Crystal & Space group & Method & Remark & Mixing energy relative to BaTe₂O₆ and SrTe₂O₆ in the Cmcm structure [meV/atom] \\
\hline
SrBaTe₄O₁₂ & Amm2 & DFT-HSE06 & doubtful: it includes the strain energy of another functional's geometry & 1.425 \\